compound & system & method & remark & result \\
\hline
hydroxylated (101) face of α-cristobalite (SiO$_{2}$) bearing 4.9 Q³ silanols per nm² & etch step (*O)3Si(CF3) + H2O(g) → (*O)3Si(OH) + CHF3(g) (H2O replacing CF3), 1.63 nm² cell & RPBE//r2SCAN+rVV10 & not checked against measurements & adsorption energy before reaction (negative if bound) -0.26 eV; reaction energy (from the separated reactants to the separated products) -1.53 eV; reaction energy (from the separated reactants to the adsorbed products, before desorption) -1.48 eV; desorption energy of the gaseous product -0.05 eV \\
Si(100)-(2×1), with one F on each dimer atom & etch step (*Si)2(*SiF)SiF + HF(g) → (*Si)(*SiF)SiF2 + *SiH (HF breaking the Si-Si back bond; doped with As; As in place of a subsurface Si, two bonds from the site), 1.18 nm² cell & r2SCAN+rVV10 & not checked against measurements; a state is metallic, and so sensitive to the k-mesh & adsorption energy before reaction (negative if bound) -0.45 eV \\
4H-polytype SiC, (000-1) surface with bilayer steps, remaining dangling bonds terminated by H & reaction C2H2(g) → C2H2* (addition to dangling bonds; one C atom bonds to the bare site) at a bare Si atom at a step's edge, a neighbouring Si bears H, 2.62 nm² cell & HSE06-D3(BJ)//r2SCAN+rVV10 & not checked against measurements & adsorption energy before reaction (negative if bound) -0.30 eV; reaction energy (from the separated reactants to the product) -1.37 eV \\
(2×1) phase of H-covered Si(001) & reaction Ge2H6(g) + H* → GeH3* + GeH4(g) (exchange with a surface group; the molecule's Ge atom gives one of its own H atoms to the leaving group, and takes the surface's) at a surface Ge atom next to Ge, 2.36 nm² cell & ωB97M-V//r2SCAN+rVV10 & not checked against measurements & adsorption energy before reaction (negative if bound) -0.49 eV; reaction energy (from the separated reactants to the separated products) -0.29 eV; reaction energy (from the separated reactants to the adsorbed products, before desorption) -0.57 eV; desorption energy of the gaseous product 0.28 eV \\